First-principles data

RPBE gives the Σ59 (3 3 10)[1-10] symmetric tilt grain boundary in bcc Ta (remark: not checked against measurements; may depend on the cell's size) an interfacial work of separation of 3.85 J/m². RPBE predicts that the Σ = 11 (113) symmetrical tilt boundary about [1-10] in f.c.c. rhodium (remark: not checked against measurements) has an interfacial work of separation of 3.90 J/m². DFT-r2SCAN predicts that the (102)[010] symmetrical tilt grain boundary in C11b MoSi2 (remark: not checked against measurements; a lower structure may exist) has an interfacial work of separation of 2.83 J/m². DFT-r2SCAN predicts that an interlayer of chlorine (11.5 atoms/nm²) sandwiched between the Al-terminated and Al2-terminated (110) surfaces of θ-phase CuAl2 (lower layer first, close-packed rows parallel) (remark: this method missed its lab check; an idealized interface; a small or negative work is unsure; a lower structure may exist) has a separation energy per unit area at the weakest plane of 0.03 J/m². DFT-r2SCAN predicts that the Σ65 (740)[001] symmetric tilt grain boundary in fcc Al (remark: not checked against measurements) has an interfacial work of separation of 1.65 J/m². RPBE predicts that the symmetrical tilt grain boundary (11-22)[1-100] in hcp ruthenium (remark: not checked against measurements) has an interfacial work of separation of 5.13 J/m². DFT-PBEsol predicts that the bcc Mo(110) / 3.6 C atoms per nm² / bcc Mo(110) junction (listed from the bottom up, close-packed rows parallel) (remark: the same calculation in r2SCAN missed its lab check; an idealized interface) has a separation energy per unit area at the weakest plane of 5.74 J/m². DFT-PBEsol gives the (120) twin boundary in C54-phase TiSi2 (lattice parameters labelled so that a < b < c) (remark: not checked against measurements; a lower structure may exist) an interfacial work of separation of 3.20 J/m². DFT-PBEsol gives the Σ3 (112) twin boundary in B20 CoSi (remark: not checked against measurements) an interfacial work of separation of 4.28 J/m². DFT-r2SCAN gives the Σ99 (557)[1-10] symmetric tilt grain boundary in fcc Cu (remark: not checked against measurements; a lower structure may exist; the work of separation may be too high; may not be converged; the cut leaves faces that lie above the crystal's plain ones; may depend on the cell's size) an interfacial work of separation of 3.03 J/m². DFT-PBEsol predicts that the hcp Ru(0001) / 3.5 O atoms per nm² / fcc Rh(111) junction (stacking listed from the bottom, up to 0.3% strain, close-packed rows aligned) (remark: the same calculation in r2SCAN missed its lab check; an idealized interface; the parted faces rebuild; a lower structure may exist) has a separation energy per unit area at the weakest plane of 3.61 J/m². RPBE predicts that the Σ7 (321)[-111] symmetric tilt grain boundary in bcc Nb (remark: not checked against measurements; the work of separation may be too high) has an interfacial work of separation of 3.32 J/m². DFT-PBEsol predicts that the Σ19 (331)[1-10] symmetric tilt grain boundary in fluorite NiSi2 (remark: not checked against measurements) has an interfacial work of separation of 2.07 J/m². DFT-r2SCAN predicts that the Σ9 (221)[1-10] symmetric tilt grain boundary in diamond-cubic Si (remark: not checked against measurements) has an interfacial work of separation of 3.35 J/m². DFT-r2SCAN predicts that the fcc Ir Σ67(337)/[1-10] symmetric tilt GB (remark: not checked against measurements; the work of separation may be too high; may not be converged) has an interfacial work of separation of 4.79 J/m². RPBE gives the Σ9 (221)[1-10] symmetric tilt grain boundary in CsCl-type RhAl (remark: not checked against measurements) an interfacial work of separation of 2.56 J/m². DFT-PBEsol predicts that the Σ51 (772)[1-10] symmetric tilt grain boundary in bcc W (remark: not checked against measurements) has an interfacial work of separation of 5.09 J/m². DFT-r2SCAN gives the Σ51 (117)[1-10] symmetric tilt grain boundary in rock-salt TiC (remark: not checked against measurements) an interfacial work of separation of 2.55 J/m². RPBE gives the Σ27 (552)[1-10] symmetric tilt grain boundary in CsCl-type IrAl (remark: not checked against measurements; a lower structure may exist; may depend on the cell's size) an interfacial work of separation of 2.65 J/m². DFT-PBEsol gives the symmetrical tilt grain boundary (20-21)[1-210] in hcp zirconium (remark: not checked against measurements) an interfacial work of separation of 3.33 J/m². DFT-r2SCAN predicts that the (110) bcc W/(111) fcc Cu junction incorporating 7 interfacial N atoms per nm² of contact area (stacking from bottom to top, 14:18 coincidence cell, strain ≤ 1.3%, close-packed rows rotated by 6° from one crystal to the next) (remark: this method missed its lab check; an idealized interface; a lower structure may exist) has a separation energy per unit area at the weakest plane of 1.96 J/m². DFT-r2SCAN gives the Σ11 (113)[1-10] symmetric tilt grain boundary in diamond-cubic C (remark: not checked against measurements) an interfacial work of separation of 8.05 J/m². DFT-r2SCAN gives the Σ13 (431)[-111] symmetric tilt grain boundary in rock-salt TiN (remark: not checked against measurements) an interfacial work of separation of 2.51 J/m². DFT-PBEsol predicts that the (0001) twin boundary in WC-type WC (remark: not checked against measurements) has an interfacial work of separation of 9.66 J/m².